Relaxed structures from a DFT study of C on Zn's site in MgZn7Se8 (F-43m)

They can include metastable forms and reference structures, such as a clean host or a free molecule. Learned potentials proposed many of the starting structures, and made any amorphous part.

A periodic cell (CMg4Se32Zn27, charge +1, atomic moments summing to 0.6 μB), relaxed in r2SCAN with forces of up to 0.16 eV/Å left:
64
Lattice="0 11.4043 0 -11.4043 0 0 0 0 11.4043" pbc="T T T"
Se -4.293 1.398 1.367
Se -7.158 4.263 1.445
Se -9.933 7.104 1.425
Se -1.442 9.913 1.4
Se -7.159 10.015 1.423
Se -1.287 3.953 1.517
Se -4.172 7.117 1.456
Se -10.238 1.626 1.586
C -0.442 2.424 2.367
Zn -2.848 11.376 2.743
Zn -5.726 2.814 2.777
Zn -0.012 8.514 2.788
Zn -5.661 8.567 2.825
Zn -8.533 5.682 2.946
Zn -2.844 5.683 2.956
Zn -8.551 11.391 2.958
Se -1.27 1.574 3.916
Se -7.157 1.486 4.229
Se -9.921 4.216 4.195
Se -4.312 4.256 4.233
Se -1.406 7.136 4.236
Se -9.969 9.919 4.244
Se -4.182 9.965 4.21
Se -7.071 7.168 4.273
Zn -2.822 2.972 5.646
Mg -5.664 0.022 5.66
Zn -8.526 2.979 5.666
Mg -11.257 5.696 5.66
Zn -5.671 5.737 5.704
Zn -2.81 8.55 5.669
Zn -8.497 8.554 5.726
Zn -11.249 11.401 5.667
Se -1.373 10.021 7.045
Se -9.921 1.462 7.069
Se -4.162 1.486 7.086
Se -7.061 4.306 7.133
Se -1.403 4.273 7.101
Se -4.22 7.144 7.11
Se -7.118 9.982 7.142
Se -9.903 7.197 7.18
Zn -8.533 0.024 8.521
Zn -0.003 2.821 8.47
Zn -5.666 2.851 8.537
Zn -8.492 5.734 8.534
Zn -2.811 5.693 8.52
Zn -5.673 8.56 8.521
Zn -2.833 11.379 8.496
Zn -11.375 8.581 8.554
Se -1.439 1.44 9.869
Se -4.185 4.234 9.93
Se -9.97 4.268 9.89
Se -7.114 7.18 9.94
Se -9.905 9.977 9.938
Se -7.159 1.458 9.996
Se -1.376 7.078 9.986
Se -4.253 9.979 9.95
Zn -2.858 2.754 11.334
Mg -0.018 -0.001 11.363
Zn -8.582 2.966 11.391
Zn -11.27 5.672 11.382
Mg -5.668 5.691 11.386
Zn -8.539 8.545 11.386
Zn -2.838 8.518 11.36
Zn -5.73 11.383 11.36

A periodic cell (CMg4Se32Zn27, charge +2), relaxed in HSE06 with forces of up to 0.13 eV/Å left:
64
Lattice="0 11.4043 0 -11.4043 0 0 0 0 11.4043" pbc="T T T"
Mg -0.04 0.04 0.029
Zn -2.836 2.748 0.005
Zn -8.577 2.938 0.009
Zn -11.321 5.688 0.014
Se -4.294 1.427 1.426
Se -9.982 7.15 1.423
Se -1.444 9.935 1.439
Se -7.173 10.02 1.442
Se -7.148 4.245 1.456
Se -4.2 7.117 1.481
Se -10.192 1.698 1.691
Se -1.178 4.039 1.662
Zn -2.831 0.007 2.751
C -11.401 2.855 2.847
Zn -5.698 2.855 2.847
Zn -8.576 5.693 2.764
Zn -5.703 8.55 2.849
Zn -0.012 8.554 2.845
Zn -8.573 0.003 2.943
Zn -2.833 5.694 2.954
Se -1.179 1.67 4.031
Se -10.19 4.011 4.004
Se -7.149 1.467 4.235
Se -4.203 9.991 4.217
Se -4.294 4.276 4.275
Se -7.175 7.089 4.256
Se -1.446 7.181 4.254
Se -9.988 9.96 4.274
Zn -11.323 0.01 5.691
Mg -5.683 0 5.702
Zn -8.572 2.759 5.7
Zn -2.831 2.951 5.695
Zn -5.725 5.713 5.712
Mg -0.039 5.673 5.662
Zn -8.547 8.538 5.718
Zn -2.865 8.571 5.711
Se -9.988 1.428 7.147
Se -4.203 1.485 7.116
Se -7.173 4.26 7.086
Se -9.969 7.128 7.123
Se -4.279 7.128 7.125
Se -1.413 10.019 7.087
Se -1.445 4.263 7.171
Se -7.158 9.956 7.15
Zn -8.547 5.719 8.536
Zn -2.865 11.394 8.535
Zn -5.704 2.854 8.556
Zn -0.013 2.857 8.553
Zn -2.862 5.711 8.57
Zn -5.706 8.556 8.55
Zn -0.004 8.551 8.556
Zn -8.547 11.389 8.568
Se -1.447 1.448 9.925
Se -7.159 7.16 9.946
Se -7.175 1.446 10.017
Se -4.201 4.223 9.988
Se -9.981 4.278 9.956
Se -1.411 7.087 10.02
Se -9.97 9.983 9.979
Se -4.279 9.981 9.979
Mg -5.683 5.712 11.395
Zn -2.862 8.536 11.397
Zn -8.547 8.571 11.388
Zn -5.726 11.393 11.393

A periodic cell (CMg4Se32Zn27, charge +1, net moment 1 μB), relaxed in HSE06 with forces of up to 0.16 eV/Å left:
64
Lattice="0 11.4043 0 -11.4043 0 0 0 0 11.4043" pbc="T T T"
Mg -0.047 0.116 0.039
Zn -8.572 2.995 0.002
Se -4.244 1.5 1.367
Se -7.107 4.269 1.444
Se -1.404 4.291 1.42
Se -10.011 7.144 1.375
Se -4.28 7.245 1.405
Se -1.421 9.949 1.412
Se -7.158 10.046 1.395
Se -10.071 1.623 1.763
Zn -2.807 0.051 2.691
Zn -8.573 5.71 2.716
Zn -2.836 5.743 2.699
Zn -5.647 2.863 2.846
Zn -11.395 8.556 2.841
Zn -5.721 8.615 2.825
Zn -8.511 11.391 2.932
C -11.059 2.571 3.14
Se -1.072 1.624 4.087
Se -10.071 3.948 4.087
Se -7.099 1.469 4.24
Se -4.243 4.343 4.208
Se -7.173 7.114 4.221
Se -1.472 7.171 4.188
Se -4.178 10.037 4.175
Se -9.959 9.964 4.267
Zn -5.699 5.727 5.649
Mg -0.046 5.67 5.595
Zn -2.833 8.592 5.647
Zn -11.309 0.016 5.693
Mg -5.641 0.012 5.697
Zn -8.511 2.779 5.722
Zn -2.807 3.019 5.66
Zn -8.54 8.544 5.703
Se -9.959 1.442 7.149
Se -4.178 1.534 7.077
Se -7.158 4.316 7.067
Se -9.988 7.141 7.083
Se -4.29 7.187 7.059
Se -7.159 9.987 7.129
Se -1.419 10.055 7.059
Se -1.42 4.298 7.164
Zn -2.834 0.061 8.521
Zn -5.721 2.885 8.499
Zn -8.581 5.733 8.525
Zn -2.875 5.776 8.507
Zn -11.403 8.615 8.499
Zn -5.704 8.592 8.524
Zn -8.54 0.007 8.573
Zn -11.394 2.87 8.559
Se -1.472 1.522 9.942
Se -4.28 4.306 9.87
Se -7.19 7.209 9.905
Se -1.443 7.205 9.909
Se -4.291 10.056 9.928
Se -7.172 1.49 10
Se -10.011 4.335 9.972
Se -9.989 10.03 9.975
Mg -5.704 5.769 11.346
Zn -2.876 8.608 11.338
Zn -5.7 0.061 11.388
Zn -2.836 3.01 11.373
Zn -0.121 5.729 11.386
Zn -8.579 8.59 11.381

A periodic cell (CMg4Se32Zn27), relaxed in HSE06 with forces of up to 0.25 eV/Å left:
64
Lattice="0 11.4043 0 -11.4043 0 0 0 0 11.4043" pbc="T T T"
Zn -0.073 5.687 0.015
Zn -8.585 8.544 0.006
Mg -11.401 0.063 0.05
Zn -8.608 2.858 0.068
Se -4.271 1.444 1.41
Se -1.471 4.274 1.427
Se -9.998 7.1 1.424
Se -4.276 7.191 1.438
Se -7.156 9.996 1.416
Se -1.44 9.953 1.443
Se -7.147 4.247 1.454
Se -10.045 1.533 1.647
Zn -2.781 0.065 2.814
C -11.352 2.859 2.844
Zn -8.608 5.633 2.843
Zn -2.866 5.715 2.802
Zn -0.01 8.538 2.847
Zn -5.719 8.581 2.846
Zn -5.693 2.845 2.856
Zn -8.561 11.402 2.883
Se -1.22 1.556 4.145
Se -10.044 4.056 4.17
Se -7.161 7.104 4.247
Se -1.463 7.147 4.235
Se -4.205 9.998 4.21
Se -7.141 1.447 4.255
Se -4.271 4.29 4.258
Se -9.984 9.964 4.274
Zn -2.78 2.888 5.638
Mg -11.401 5.652 5.638
Zn -11.377 0.026 5.677
Zn -8.561 2.818 5.705
Zn -5.713 5.705 5.688
Zn -8.558 8.535 5.705
Zn -2.85 8.567 5.68
Mg -5.673 11.402 5.704
Se -9.984 1.427 7.143
Se -4.205 1.492 7.108
Se -7.156 4.287 7.109
Se -9.975 7.136 7.131
Se -4.284 7.147 7.107
Se -7.165 9.958 7.148
Se -1.425 10.011 7.095
Se -1.44 4.259 7.154
Zn -2.85 0.022 8.538
Zn -5.719 2.856 8.525
Zn -2.864 5.72 8.536
Zn -5.714 8.558 8.548
Zn -0.011 8.572 8.534
Zn -0.011 2.855 8.569
Zn -8.585 5.696 8.562
Zn -8.558 11.4 8.571
Se -4.277 4.264 9.915
Se -7.18 7.165 9.941
Se -7.16 1.454 10.002
Se -1.464 1.466 9.96
Se -9.999 4.278 10.006
Se -1.442 7.154 9.953
Se -9.976 9.975 9.97
Se -4.284 10 9.959
Zn -5.713 0.012 11.402
Zn -2.867 2.9 11.392
Mg -5.709 5.717 11.39
Zn -2.863 8.571 11.387

A periodic cell (CMg4Se32Zn27, charge -1, net moment 1 μB), relaxed in HSE06 with forces of up to 0.15 eV/Å left:
64
Lattice="0 11.4043 0 -11.4043 0 0 0 0 11.4043" pbc="T T T"
Zn -5.73 11.37 0.013
Mg -0.024 0.146 0.135
Zn -10.954 4.803 0.899
Se -1.897 4.594 1.108
Se -4.309 1.371 1.432
Se -7.052 4.284 1.417
Se -7.268 10.024 1.416
Se -9.981 7.058 1.479
Se -4.324 7.297 1.454
Se -1.449 9.967 1.471
Se -9.812 1.686 1.609
C -10.346 3.436 2.267
Zn -5.661 2.858 2.844
Zn -8.383 5.799 2.838
Zn -0.021 8.522 2.845
Zn -5.771 8.658 2.83
Zn -2.79 0.054 2.934
Zn -2.989 5.745 2.864
Zn -8.558 -0.001 2.996
Se -9.812 4.093 4.016
Se -1.337 1.555 4.146
Se -1.489 7.134 4.244
Se -4.249 9.958 4.24
Se -7.068 1.418 4.285
Se -4.309 4.269 4.331
Se -7.101 7.2 4.334
Se -10.039 9.977 4.309
Zn -0.152 0.075 5.627
Zn -2.79 2.768 5.648
Mg -0.024 5.567 5.556
Zn -8.558 2.706 5.703
Zn -5.73 5.689 5.735
Zn -8.637 8.532 5.741
Zn -2.885 8.539 5.714
Mg -5.672 11.345 5.761
Se -10.039 1.393 7.13
Se -4.249 1.463 7.148
Se -1.449 4.23 7.14
Se -7.266 4.286 7.082
Se -10.058 7.09 7.112
Se -4.308 7.121 7.141
Se -1.464 10.005 7.1
Se -7.217 9.936 7.17
Zn -5.771 2.872 8.449
Zn -0.021 2.856 8.584
Zn -8.66 5.712 8.593
Zn -2.791 5.764 8.59
Zn -5.741 8.545 8.561
Zn -0.137 8.536 8.57
Zn -8.636 11.365 8.575
Zn -2.885 11.392 8.567
Se -4.324 4.248 9.809
Se -7.1 1.368 9.907
Se -1.489 1.458 9.972
Se -9.982 4.223 10.048
Se -7.208 7.15 9.956
Se -1.366 7.087 10.019
Se -10.058 9.995 10.016
Se -4.308 9.966 9.984
Zn -8.383 2.864 11.307
Zn -2.791 8.516 11.342
Zn -2.989 2.837 11.361
Mg -5.612 5.75 11.357
Zn -8.66 8.513 11.393

A periodic cell (CMg4Se32Zn27, charge -2), relaxed in HSE06 with forces of up to 0.13 eV/Å left:
64
Lattice="0 11.4043 0 -11.4043 0 0 0 0 11.4043" pbc="T T T"
Zn -8.651 8.51 0.003
Zn -5.72 11.384 0.011
Mg -11.373 0.16 0.165
Se -1.928 4.753 0.948
Zn -10.925 4.705 0.998
Se -4.29 1.378 1.44
Se -7.061 4.287 1.416
Se -7.247 10.03 1.41
Se -9.975 7.059 1.475
Se -4.318 7.301 1.459
Se -1.437 9.965 1.464
Se -9.824 1.703 1.576
C -10.797 3.292 2.409
Zn -5.673 2.863 2.839
Zn -2.955 5.717 2.844
Zn 0 8.517 2.843
Zn -5.769 8.662 2.824
Zn -8.602 0.046 2.923
Zn -2.789 0.033 2.94
Zn -8.409 5.771 2.873
Se -9.824 4.125 3.998
Se -1.377 1.505 4.196
Se -1.472 7.115 4.245
Se -4.252 9.95 4.248
Se -7.096 1.432 4.271
Se -4.29 4.262 4.323
Se -7.084 7.208 4.326
Se -10.024 9.986 4.305
Mg -11.373 5.536 5.542
Zn -0.143 0.058 5.644
Zn -8.602 2.779 5.657
Zn -2.789 2.762 5.669
Zn -5.72 5.692 5.721
Zn -8.62 8.535 5.729
Zn -2.867 8.528 5.703
Mg -5.684 11.366 5.74
Se -10.024 1.396 7.121
Se -1.437 4.238 7.142
Se -7.246 4.292 7.076
Se -10.042 7.102 7.115
Se -4.298 7.121 7.134
Se -1.463 9.999 7.106
Se -4.252 1.454 7.157
Se -7.2 9.938 7.168
Zn -5.769 2.878 8.445
Zn 0 2.859 8.589
Zn -8.652 5.698 8.596
Zn -2.781 5.761 8.591
Zn -5.728 8.543 8.563
Zn -0.117 8.542 8.563
Zn -8.62 11.377 8.572
Zn -2.866 11.403 8.577
Se -4.319 4.242 9.806
Se -7.083 1.375 9.899
Se -1.471 1.458 9.991
Se -9.975 4.226 10.048
Se -7.193 7.147 9.958
Se -1.36 7.106 10.001
Se -10.042 9.991 10.005
Se -4.298 9.973 9.985
Zn -8.409 2.83 11.335
Zn -2.781 8.515 11.345
Zn -2.955 2.858 11.39
Mg -5.602 5.739 11.368

A periodic cell (CMg4Se32Zn27, charge +2), relaxed in DD-RSH-CAM with forces of up to 0.11 eV/Å left:
64
Lattice="0 11.4043 0 -11.4043 0 0 0 0 11.4043" pbc="T T T"
Mg -0.04 0.041 0.029
Zn -2.832 2.753 0.01
Zn -8.58 2.939 0.013
Zn -11.323 5.68 0.022
Se -4.295 1.426 1.427
Se -7.136 4.256 1.446
Se -9.982 7.152 1.422
Se -1.438 9.941 1.433
Se -7.175 10.022 1.443
Se -4.205 7.11 1.473
Se -10.216 1.697 1.696
Se -1.168 4.018 1.684
Zn -2.824 0.014 2.758
C -11.392 2.857 2.843
Zn -5.698 2.856 2.846
Zn -8.581 5.688 2.763
Zn -5.704 8.55 2.849
Zn -0.012 8.554 2.845
Zn -8.575 0.006 2.943
Zn -2.83 5.69 2.948
Se -1.162 1.694 4.01
Se -10.217 4.004 4.005
Se -7.138 1.458 4.244
Se -4.206 9.998 4.223
Se -4.295 4.275 4.276
Se -7.179 7.084 4.255
Se -1.441 7.176 4.261
Se -9.989 9.957 4.276
Zn -11.328 0.019 5.683
Zn -8.575 2.759 5.696
Zn -2.825 2.943 5.689
Zn -5.724 5.713 5.712
Mg -0.039 5.673 5.661
Zn -8.547 8.539 5.719
Zn -2.864 8.569 5.713
Mg -5.682 11.402 5.704
Se -9.989 1.426 7.149
Se -4.207 1.478 7.109
Se -7.175 4.259 7.084
Se -9.976 7.122 7.118
Se -4.28 7.129 7.127
Se -7.153 9.961 7.146
Se -1.41 10.022 7.084
Se -1.438 4.269 7.164
Zn -8.547 5.719 8.535
Zn -5.708 8.556 8.55
Zn -2.864 11.393 8.537
Zn -5.705 2.853 8.556
Zn -0.012 2.857 8.552
Zn -2.861 5.712 8.567
Zn -0.006 8.551 8.556
Zn -8.548 11.388 8.567
Se -1.441 1.441 9.93
Se -7.178 1.446 10.021
Se -4.205 4.229 9.995
Se -9.983 4.28 9.954
Se -1.408 7.082 10.024
Se -7.155 7.156 9.95
Se -9.976 9.989 9.985
Se -4.28 9.979 9.977
Mg -5.682 5.716 11.39
Zn -2.861 8.539 11.394
Zn -8.547 8.571 11.387
Zn -5.724 11.393 11.393

A periodic cell (CMg4Se32Zn27, charge +1, net moment 1 μB), relaxed in DD-RSH-CAM with forces of up to 0.15 eV/Å left:
64
Lattice="0 11.4043 0 -11.4043 0 0 0 0 11.4043" pbc="T T T"
Mg -0.047 0.119 0.046
Zn -8.582 2.989 0.014
Se -4.244 1.5 1.368
Se -7.102 4.276 1.436
Se -1.386 4.272 1.438
Se -10.009 7.139 1.375
Se -4.284 7.236 1.399
Se -7.16 10.05 1.394
Se -1.415 9.957 1.411
Se -10.085 1.632 1.765
Zn -2.793 0.066 2.702
Zn -8.583 5.696 2.723
Zn -2.832 5.738 2.701
Zn -5.649 2.866 2.844
Zn -11.393 8.554 2.838
Zn -5.72 8.615 2.828
Zn -8.514 11.398 2.929
C -11.08 2.589 3.121
Se -1.07 1.634 4.079
Se -10.087 3.944 4.08
Se -7.092 1.465 4.245
Se -4.243 4.342 4.21
Se -7.177 7.109 4.216
Se -1.465 7.164 4.193
Se -4.179 10.046 4.179
Se -9.96 9.964 4.267
Zn -2.794 3.008 5.647
Zn -5.699 5.728 5.648
Mg -0.046 5.664 5.592
Zn -2.833 8.591 5.646
Zn -11.311 0.02 5.689
Mg -5.64 0.013 5.697
Zn -8.514 2.781 5.717
Zn -8.538 8.542 5.703
Se -9.961 1.442 7.15
Se -4.18 1.531 7.068
Se -7.159 4.316 7.065
Se -9.995 7.131 7.074
Se -4.291 7.188 7.058
Se -7.152 9.993 7.123
Se -1.418 10.056 7.058
Se -1.415 4.299 7.158
Zn -2.833 0.062 8.521
Zn -5.72 2.882 8.499
Zn -8.581 5.732 8.524
Zn -2.875 5.774 8.505
Zn -11.4 8.614 8.5
Zn -5.704 8.591 8.524
Zn -8.538 0.007 8.575
Zn -11.394 2.873 8.561
Se -1.465 1.516 9.949
Se -4.284 4.311 9.879
Se -7.188 7.206 9.908
Se -1.444 7.202 9.912
Se -4.292 10.057 9.926
Se -7.176 1.494 10.006
Se -10.01 4.335 9.976
Se -9.996 10.04 9.984
Mg -5.707 5.77 11.344
Zn -2.875 8.61 11.34
Zn -5.699 0.062 11.387
Zn -2.833 3.008 11.377
Zn -0.12 5.725 11.39
Zn -8.58 8.589 11.381

A periodic cell (CMg4Se32Zn27), relaxed in DD-RSH-CAM with forces of up to 0.11 eV/Å left:
64
Lattice="0 11.4043 0 -11.4043 0 0 0 0 11.4043" pbc="T T T"
Zn -5.714 0.013 0.001
Zn -0.075 5.684 0.018
Zn -8.582 8.547 0.008
Mg -11.401 0.07 0.055
Zn -8.615 2.858 0.068
Se -4.271 1.442 1.411
Se -10.003 7.104 1.422
Se -4.279 7.187 1.435
Se -7.161 10.002 1.422
Se -1.436 9.954 1.437
Se -7.15 4.249 1.453
Se -1.443 4.247 1.454
Se -10.063 1.55 1.652
Zn -2.776 0.07 2.813
Zn -8.615 5.634 2.843
Zn -2.862 5.707 2.798
Zn -0.008 8.541 2.849
Zn -5.72 8.581 2.85
Zn -8.567 0.006 2.884
C -11.352 2.845 2.857
Zn -5.693 2.848 2.854
Se -1.219 1.574 4.128
Se -10.063 4.05 4.152
Se -7.162 7.103 4.25
Se -1.461 7.14 4.238
Se -4.207 10.002 4.214
Se -7.135 1.443 4.258
Se -4.271 4.29 4.259
Se -9.978 9.959 4.278
Zn -2.777 2.889 5.633
Mg -11.401 5.647 5.633
Zn -11.373 0.036 5.666
Zn -8.567 2.817 5.696
Zn -5.714 5.701 5.689
Zn -8.555 8.534 5.709
Zn -2.848 8.566 5.681
Mg -5.67 11.403 5.703
Se -9.978 1.423 7.147
Se -4.207 1.487 7.104
Se -7.16 4.28 7.104
Se -9.981 7.125 7.125
Se -4.289 7.147 7.101
Se -7.155 9.964 7.141
Se -1.42 10.02 7.086
Se -1.436 4.265 7.152
Zn -2.848 0.02 8.54
Zn -5.72 2.852 8.525
Zn -2.865 5.722 8.534
Zn -5.713 8.558 8.548
Zn -0.008 8.576 8.53
Zn -0.008 2.853 8.566
Zn -8.582 5.694 8.559
Zn -8.555 11.397 8.572
Se -4.28 4.268 9.919
Se -7.177 7.163 9.943
Se -7.162 1.452 10.003
Se -1.461 1.464 9.966
Se -10.003 4.28 10.002
Se -1.437 7.152 9.954
Se -9.982 9.98 9.982
Se -4.289 10.005 9.959
Zn -2.862 2.904 11.398
Mg -5.715 5.716 11.391
Zn -2.865 8.572 11.385

A periodic cell (CMg4Se32Zn27, charge -1, net moment 1 μB), relaxed in DD-RSH-CAM with forces of up to 0.13 eV/Å left:
64
Lattice="0 11.4043 0 -11.4043 0 0 0 0 11.4043" pbc="T T T"
Zn -5.727 11.357 0.011
Mg -0.021 0.16 0.146
Zn -10.97 4.827 0.875
Se -1.904 4.562 1.14
Se -4.316 1.365 1.429
Se -7.045 4.289 1.413
Se -7.276 10.024 1.412
Se -9.985 7.059 1.482
Se -4.338 7.301 1.452
Se -1.445 9.977 1.466
Se -9.831 1.693 1.627
C -10.36 3.444 2.259
Zn -5.658 2.858 2.844
Zn -8.389 5.789 2.843
Zn -0.024 8.525 2.842
Zn -5.774 8.671 2.836
Zn -2.781 0.07 2.929
Zn -3.003 5.756 2.868
Zn -8.563 0.003 2.998
Se -9.831 4.075 4.009
Se -1.314 1.581 4.121
Se -1.482 7.125 4.244
Se -4.237 9.969 4.247
Se -7.063 1.413 4.289
Se -4.316 4.273 4.337
Se -7.094 7.196 4.335
Se -10.044 9.977 4.312
Mg -0.021 5.556 5.543
Zn -0.154 0.083 5.619
Zn -2.782 2.773 5.632
Zn -8.563 2.704 5.7
Zn -5.727 5.691 5.749
Zn -8.637 8.531 5.738
Zn -2.879 8.533 5.714
Mg -5.667 11.341 5.765
Se -10.044 1.39 7.129
Se -4.237 1.455 7.138
Se -1.445 4.236 7.129
Se -7.275 4.29 7.082
Se -10.065 7.084 7.102
Se -1.468 10.007 7.099
Se -4.293 7.119 7.153
Se -7.215 9.935 7.171
Zn -5.773 2.865 8.436
Zn -0.024 2.86 8.581
Zn -8.666 5.714 8.593
Zn -2.774 5.759 8.602
Zn -5.735 8.544 8.561
Zn -0.132 8.536 8.57
Zn -8.637 11.368 8.576
Zn -2.879 11.392 8.572
Se -4.338 4.25 9.805
Se -7.095 1.367 9.911
Se -1.483 1.458 9.98
Se -9.986 4.22 10.047
Se -1.335 7.068 10.038
Se -7.21 7.151 9.955
Se -10.065 10.004 10.022
Se -4.293 9.953 9.986
Zn -8.389 2.86 11.318
Zn -2.774 8.504 11.347
Zn -3.003 2.833 11.351
Mg -5.612 5.752 11.354
Zn -8.666 8.513 11.392

A periodic cell (CMg4Se32Zn27, charge -2), relaxed in DD-RSH-CAM with forces of up to 0.12 eV/Å left:
64
Lattice="0 11.4043 0 -11.4043 0 0 0 0 11.4043" pbc="T T T"
Zn -8.652 8.51 0
Zn -5.719 11.372 0.006
Mg -11.364 0.163 0.173
Se -1.941 4.752 0.949
Zn -10.933 4.722 0.98
Se -4.3 1.372 1.437
Se -7.051 4.292 1.41
Se -7.257 10.033 1.408
Se -9.976 7.057 1.471
Se -4.331 7.302 1.463
Se -1.433 9.975 1.464
Se -9.843 1.71 1.583
C -10.817 3.296 2.406
Zn -5.677 2.858 2.844
Zn -0.003 8.515 2.838
Zn -5.776 8.673 2.828
Zn -8.612 0.05 2.924
Zn -2.785 0.044 2.94
Zn -2.961 5.721 2.853
Zn -8.412 5.765 2.872
Se -9.843 4.118 3.992
Se -1.351 1.524 4.178
Se -7.095 1.421 4.281
Se -4.3 4.265 4.33
Se -1.46 7.107 4.253
Se -7.082 7.206 4.329
Se -10.028 9.983 4.303
Se -4.248 9.955 4.256
Mg -11.364 5.528 5.539
Zn -0.141 0.062 5.64
Zn -8.611 2.778 5.652
Zn -2.785 2.762 5.658
Zn -5.719 5.696 5.734
Zn -8.621 8.537 5.727
Zn -2.863 8.523 5.705
Mg -5.68 11.362 5.744
Se -10.028 1.398 7.123
Se -1.433 4.238 7.131
Se -7.257 4.294 7.073
Se -10.04 7.094 7.105
Se -4.285 7.118 7.149
Se -1.468 9.999 7.107
Se -4.248 1.446 7.151
Se -7.198 9.939 7.167
Zn -5.776 2.873 8.434
Zn -0.002 2.864 8.591
Zn -8.652 5.702 8.596
Zn -2.767 5.754 8.603
Zn -5.724 8.544 8.562
Zn -0.102 8.55 8.556
Zn -8.621 11.379 8.57
Zn -2.863 11.401 8.583
Se -4.331 4.239 9.804
Se -7.082 1.373 9.9
Se -1.46 1.449 9.998
Se -9.975 4.232 10.049
Se -7.191 7.149 9.957
Se -1.335 7.107 9.999
Se -10.04 10.001 10.012
Se -4.285 9.957 9.988
Zn -8.412 2.83 11.341
Zn -2.961 2.849 11.385
Mg -5.599 5.743 11.364
Zn -2.767 8.504 11.352

A periodic cell (CMg4Se32Zn27, charge +1, atomic moments summing to 0.6 μB), relaxed in r2SCAN:
64
Lattice="0 11.4043 0 -11.4043 0 0 0 0 11.4043" pbc="T T T"
Zn -2.83 2.675 0.032
Zn -11.304 5.675 -0.001
Zn -8.531 8.569 0.007
Mg -0.05 0.038 0.095
Zn -2.824 8.515 0.064
Zn -5.696 11.369 0.052
Se -9.95 7.14 1.424
Se -4.247 1.36 1.492
Se -7.11 4.237 1.456
Se -4.184 7.083 1.52
Se -1.467 9.932 1.517
Se -7.168 9.995 1.482
Se -10.057 1.753 1.607
Se -1.073 4.105 1.588
C -11.02 3.19 2.505
Zn -8.512 5.713 2.781
Zn -5.665 2.832 2.851
Zn -11.393 8.53 2.862
Zn -5.73 8.48 2.888
Zn -2.839 5.663 3.028
Zn -8.572 11.362 3.019
Zn -2.828 11.358 3.011
Se -10.059 4.086 3.942
Se -7.123 1.439 4.255
Se -1.414 1.399 4.301
Se -4.252 4.192 4.334
Se -7.157 7.057 4.315
Se -1.438 7.166 4.286
Se -4.287 9.866 4.289
Se -10.022 9.951 4.339
Zn -8.568 2.678 5.733
Zn -2.827 2.687 5.748
Zn -5.692 5.636 5.735
Mg -0.049 5.599 5.659
Zn -8.57 8.513 5.74
Zn -0.133 11.367 5.733
Zn -2.89 8.508 5.769
Mg -5.707 11.348 5.755
Se -10.011 1.355 7.142
Se -7.169 4.211 7.103
Se -9.979 7.086 7.136
Se -4.288 1.409 7.237
Se -1.463 4.177 7.168
Se -4.286 7.056 7.178
Se -7.184 9.898 7.202
Se -1.451 9.901 7.198
Zn -8.528 5.694 8.528
Zn -11.383 2.825 8.554
Zn -5.731 2.812 8.62
Zn -2.824 5.63 8.586
Zn -5.7 8.516 8.586
Zn 0 8.495 8.605
Zn -2.888 11.334 8.591
Zn -8.568 11.361 8.588
Se -1.434 1.415 9.929
Se -9.942 4.262 9.943
Se -7.155 1.383 10.04
Se -4.184 4.174 10.018
Se -7.16 7.134 9.968
Se -1.415 7.055 10.042
Se -4.284 9.925 10.041
Se -9.977 9.964 10.013
Zn -8.512 2.909 11.384
Mg -5.649 5.695 11.403
